First-principles data

An iron-on-gallium substitution (FeGa) in monoclinic gallium oxide was studied in the study of a defect (r²SCAN, along one configuration coordinate), where its width of the defect's emission band at half its height, at 300 K equals 0.53 eV and its defect's Huang-Rhys factor equals 8.8.
Within the study of a defect (r²SCAN+rVV10, along one configuration coordinate), a thallium-on-cadmium substitution (TlCd) in trigonal Mg₄CdSe₅ [P3m1] is found to have a width of the defect's emission band at half its height, at 300 K of 0.37 eV and a defect's Huang-Rhys factor of 17.8.
Within the study of a defect (r²SCAN, along one configuration coordinate), a copper-on-aluminum substitution (CuAl) in triclinic Al₁₇O₂₁N₃ [P1] is found to have a width of the defect's emission band at half its height, at 300 K of 0.68 eV and a defect's Huang-Rhys factor of 11.9.
Within the study of a defect (r²SCAN, along one configuration coordinate), a chromium-on-aluminum substitution (CrAl) in monoclinic YAl₇N₈ [Cm] is found to have a width of the defect's emission band at half its height, at 300 K of 0.60 eV and a defect's Huang-Rhys factor of 10.0.
Cu on B's site in BaGa(BO3)F2 [P63/m] was studied in the study of a defect (r²SCAN, along one configuration coordinate), where its width of the defect's emission band at half its height, at 300 K equals 0.69 eV and its defect's Huang-Rhys factor equals 16.8.
A gold-on-magnesium substitution (AuMg) in cubic Mg₃CdS₄ [P4̄3m] was studied in the study of a defect (r²SCAN, along one configuration coordinate), where its width of the defect's emission band at half its height, at 300 K equals 0.34 eV and its defect's Huang-Rhys factor equals 9.8.
A germanium-on-bismuth substitution (GeBi) in orthorhombic bismuth selenide was studied in the study of a defect (r²SCAN+rVV10, along one configuration coordinate), where its width of the defect's emission band at half its height, at 300 K equals 0.25 eV and its defect's Huang-Rhys factor equals 10.9.
W on Ni's site in Mg2Ni3O8 [C2/m] was studied in the study of a defect (r²SCAN, along one configuration coordinate), where its width of the defect's emission band at half its height, at 300 K equals 0.48 eV and its defect's Huang-Rhys factor equals 8.0.
A manganese-on-vanadium substitution (Mn_V) in monoclinic SnV₄O₁₂ [C2] was studied in the study of a defect (r²SCAN, along one configuration coordinate), where its width of the defect's emission band at half its height, at 300 K equals 0.63 eV and its defect's Huang-Rhys factor equals 8.0.
Cu on Zn's site in Zn2GaPN4 [I-4] was studied in the study of a defect (r²SCAN, along one configuration coordinate), where its width of the defect's emission band at half its height, at 300 K equals 0.43 eV and its defect's Huang-Rhys factor equals 5.4.
An indium-on-niobium substitution (InNb) in rhombohedral Li₂TaNbO₆ [R3] was studied in the study of a defect (r²SCAN, along one configuration coordinate), where its width of the defect's emission band at half its height, at 300 K equals 0.73 eV and its defect's Huang-Rhys factor equals 26.2.
A thallium-on-magnesium substitution (TlMg) in cubic Mg₃HgTe₄ [P4̄3m] was studied in the study of a defect (r²SCAN+rVV10, along one configuration coordinate), where its width of the defect's emission band at half its height, at 300 K equals 0.32 eV and its defect's Huang-Rhys factor equals 20.6.
A copper-on-aluminum substitution (CuAl) in monoclinic GaAl₃N₄ [Pm] was studied in the study of a defect (r²SCAN, along one configuration coordinate), where its width of the defect's emission band at half its height, at 300 K equals 0.50 eV and its defect's Huang-Rhys factor equals 6.2.
A gallium-on-silicon substitution (GaSi) in monoclinic SiO₂ (silica) [Cm] was studied in the study of a defect (r²SCAN, along one configuration coordinate), where its width of the defect's emission band at half its height, at 300 K equals 0.89 eV and its defect's Huang-Rhys factor equals 17.7.
Within the study of a defect (r²SCAN, along one configuration coordinate), a potassium-on-radium substitution (KRa) in orthorhombic Ra₂SiS₄ [Pnma] is found to have a width of the defect's emission band at half its height, at 300 K of 0.54 eV and a defect's Huang-Rhys factor of 29.7.
Within the study of a defect (r²SCAN, along one configuration coordinate), a cobalt-on-indium substitution (CoIn) in orthorhombic InS (indium monosulfide) [Pnnm] is found to have a width of the defect's emission band at half its height, at 300 K of 0.31 eV and a defect's Huang-Rhys factor of 11.8.
Within the study of a defect (r²SCAN+rVV10, along one configuration coordinate), a vanadium-on-scandium substitution in cubic Sc₂GeSe₄ [Fd3̄m] is found to have a width of the defect's emission band at half its height, at 300 K of 0.17 eV.
Within the study of a defect (r²SCAN, along one configuration coordinate), a magnesium-on-aluminum substitution (MgAl) in tetragonal Al₂CS [I4̄2d] is found to have a width of the defect's emission band at half its height, at 300 K of 0.33 eV and a defect's Huang-Rhys factor of 4.7.
An antimony-on-sulfur substitution (SbS) in rocksalt magnesium sulfide was studied in the study of a defect (r²SCAN, along one configuration coordinate), where its width of the defect's emission band at half its height, at 300 K equals 0.45 eV and its defect's Huang-Rhys factor equals 14.2.
Within the study of a defect (r²SCAN+rVV10, along one configuration coordinate), Mn on Si's site in Ag2HgSiTe2Se2 [C2] is found to have a width of the defect's emission band at half its height, at 300 K of 0.17 eV.
Hf on V's site in β-V2O5 [P21/m] was studied in the study of a defect (r²SCAN+rVV10, along one configuration coordinate), where its width of the defect's emission band at half its height, at 300 K equals 0.64 eV and its defect's Huang-Rhys factor equals 15.8.
Within the study of a defect (r²SCAN, along one configuration coordinate), a vanadium-on-germanium substitution in tetragonal MgGeP₂ (magnesium germanium phosphide) [I4̄2d] is found to have a width of the defect's emission band at half its height, at 300 K of 0.23 eV and a defect's Huang-Rhys factor of 3.7.
A titanium-on-phosphorus substitution (TiP) in orthorhombic MgP₂ [Pna2₁] was studied in the study of a defect (r²SCAN, along one configuration coordinate), where its width of the defect's emission band at half its height, at 300 K equals 0.27 eV and its defect's Huang-Rhys factor equals 8.3.
Ag on Zn's site in Zn2SiO4 [R-3] was studied in the study of a defect (r²SCAN, along one configuration coordinate), where its width of the defect's emission band at half its height, at 300 K equals 0.68 eV and its defect's Huang-Rhys factor equals 18.6.